At the GAM level, the point defect In_W in WB [C2/c] (substitution level 1/14) (remark: doubtful: it includes the strain energy of another functional's geometry) shows a substitutional energy of 4.75 eV.

At the r2SCAN+rVV10 level, Ga substituting for Al in CuAlSSe [I212121] (1 in 8) shows a substitutional energy of 0.88 eV.

According to DFT-r2SCAN, Fe substituting for Ag in Ag2HgSnSe4 [Pmn21] (1 in 8) (remark: doubtful) has a substitutional energy of 0.25 eV.

At the DFT-PBEsol level, Ge substituting for In in Pt7In [Fm-3m] (1 in 4) shows a substitutional energy of 0.23 eV.

According to DFT-r2SCAN, the point defect N_C (next to 3 Nb and 3 Zr) in ZrNb3Al2C2 [P3m1] (substitution level 1/8) has a substitutional energy of -1.30 eV.

At the PET-MAD-S 1.6 (machine-learned potential) level, the point defect Mg_In in Pd3In [Pmmn] (substitution level 1/8) shows a substitutional energy of 0.15 eV.

At the DFT-r2SCAN level, the point defect Ge_Al in Hf6PtAl2 [P-62m] (substitution level 1/6) shows a substitutional energy of -0.72 eV.

According to PET-OMat-S (machine-learned potential), the point defect Si_Ge in Sr3GeO5 [I4/mcm] (substitution level 1/4) has a substitutional energy of -3.66 eV.

According to r2SCAN+rVV10, the point defect Al_In in InFeB2O6 [R-3] (substitution level 1/4) (remark: not the ground state) has a substitutional energy of -2.78 eV.

According to DFT-HSE06, the point defect Au_Ge in chalcopyrite CdGeP2 [I-42d] (substitution level 1/10) (remark: doubtful: it includes the strain energy of another functional's geometry) has a substitutional energy of 2.80 eV.

At the optB88-vdW level, W substituting for Ta in TaNi2Al5 [I4/mmm] (1 in 5) (remark: doubtful: it includes the strain energy of another functional's geometry) shows a substitutional energy of 1.04 eV.

At the r2SCAN+rVV10 level, the point defect Cu_Zn in CdSnZnO3 [P21/m] (substitution level 1/4) shows a substitutional energy of 1.78 eV.

According to DFT-r2SCAN, Na substituting for Zr in MgZr2 [C2/m] (1 in 24) has a substitutional energy of 1.47 eV.

According to DFT-PBEsol, the point defect Au_Ag in Zr4Ag [I4/mmm] (substitution level 1/5) has a substitutional energy of -0.97 eV.

At the MACE-MPA-0 (machine-learned potential) level, the point defect W_Ga in hexagonal Mn3Ga (substitution level 1/6) (remark: not the ground state) shows a substitutional energy of 0.78 eV.

According to PET-OMat-S+D3(BJ) (machine-learned potential), the point defect Ni_Pd (10-fold site) in a sheet of Pd5SnSe2 (substitution level 1/20) has a substitutional energy of 0.19 eV.

According to r2SCAN+rVV10, the point defect Cr_Ni (site 2 of 2) in α-NiMoO4 (substitution level 1/4) has a substitutional energy of -1.65 eV.

According to SevenNet-0 (machine-learned potential), the point defect Mn_V in VPd2Cu [Fmmm] (substitution level 1/8) has a substitutional energy of 0.03 eV.

According to DFT-r2SCAN, the point defect Sr_La (next to 8 La, 2 Ru and 2 Sn) in La4RuSn [C2/c] (substitution level 1/16) (remark: doubtful: the cells may differ in a second way, such as a distortion that only some of them made, so their differences needn't come from the stated change) has a substitutional energy of 0.33 eV.

At the OFR2 level, the point defect Si_Al (site 2 of 3) in ordered Ga0.625Al0.375Sb [Cm] (substitution level 1/6) (remark: doubtful: it includes the strain energy of another functional's geometry) shows a substitutional energy of 1.42 eV.

At the SevenNet-l3i5+D3(BJ) (machine-learned potential) level, In substituting for Ge (site 3 of 7) in Sn7Ge7Si2 [P3m1] (1 in 21) shows a substitutional energy of 0.41 eV.

According to DFT-HSE06, the point defect Au_Pt (site 2 of 2) in α-NbPt3 (substitution level 1/24) has a substitutional energy of 0.95 eV.

At the MACE-MPA-0 (machine-learned potential) level, the point defect Ca_Cd in chalcopyrite CdSnP2 (substitution level 1/8) shows a substitutional energy of -1.10 eV.

According to DFT-r2SCAN, the point defect Mn_Ti in TiRuPtAl [P4mm] (substitution level 1/8) has a substitutional energy of 0.40 eV.

According to PET-OMAD-S (machine-learned potential), the point defect Ga_Sb in Sr4Bi2Sb [I-42d] (substitution level 1/4) has a substitutional energy of 1.50 eV.

According to DFT-r2SCAN, the point defect Br_Te (site 2 of 3) in ordered PbSe0.5Te0.5 [Pm] (substitution level 1/6) (remark: doubtful) has a substitutional energy of -0.48 eV.

At the BEEF-vdW level, the point defect W_Mo in rhombohedral MoB2 (substitution level 1/8) (remark: doubtful: it includes the strain energy of another functional's geometry) shows a substitutional energy of 0.27 eV.

At the DFT-PBEsol level, the point defect Si_Ge in Sr3GeO [Imma] (substitution level 1/8) shows a substitutional energy of 0.50 eV.

At the DFT-HSE06 level, the point defect Zn_Ga in Ca2GaAl2 [C2/m] (substitution level 1/6) shows a substitutional energy of 0.56 eV.

At the r2SCAN+D3(BJ)-ATM level, Sb substituting for Bi in Cs4Au2AsBi [Amm2] (1 in 4) (remark: doubtful: it includes the strain energy of another functional's geometry) shows a substitutional energy of -0.36 eV.

At the DFT-PBEsol level, Ag substituting for Au in TmNi4Au [F-43m] (1 in 4) (remark: doubtful: the cells may be in different spin or electronic states, so their differences needn't come from the stated change) shows a substitutional energy of 0.39 eV.

At the r2SCAN-L level, Ag substituting for Ir (11-fold site) in Mg2Ta2Ir3 [R-3m] (1 in 12) (remark: doubtful: it includes the strain energy of another functional's geometry) shows a substitutional energy of 2.73 eV.